- the third intermediate in the aqueous cleavage of the Si-O bond of Si(OSiH3)2(OCH3)-OSiH3 (a cluster model of SiO2) by water (helped by H3PO4), 3 further explicit waters, etchant at 1 mol/L, associative path; at this point: adduct: ωB97M-V/SMD//B3LYP-D4 Si-O Wiberg bond order (bond to the leaving group) 0.58, intrinsic atomic orbital charge on the central Si 1.86 e, intrinsic atomic orbital charge on the leaving O -1.00 e
- the third intermediate in the aqueous cleavage of the Si-O bond of Si(NHSiH3)(OSiH3)(OH)-OSiH3 (a cluster model of silicon oxynitride) by water, 3 further explicit waters, in pure water, associative path; at this point: adduct: ωB97M-V/SMD//B3LYP-D4 Si-O Wiberg bond order (bond to the leaving group) 0.33, intrinsic atomic orbital charge on the central Si 1.83 e, intrinsic atomic orbital charge on the leaving O -0.84 e
- fifth intermediate in the aqueous cleavage of the Si-O bond of SiF3-OSiH3 (a cluster model of SiO2) by water (helped by F⁻), 3 further explicit waters, etchant at 1 mol/L, associative path; at this point: adduct: ωB97M-V/SMD//B3LYP-D4 Si-O Wiberg bond order (bond to the leaving group) 0.39, intrinsic atomic orbital charge on the central Si 2.02 e, intrinsic atomic orbital charge on the leaving O -0.86 e
- the fourth transition state in the aqueous cleavage of the Si-O bond of Si(OSiH3)F2-OSiH3 (a cluster model of SiO2) by water (helped by H3PO4), 3 further explicit waters, etchant at 1 mol/L, associative path; at this point: Si-O breaks: ωB97M-V/SMD//B3LYP-D4 Si-O Wiberg bond order (bond to the leaving group) 0.26, intrinsic atomic orbital charge on the central Si 1.99 e, intrinsic atomic orbital charge on the leaving O -0.86 e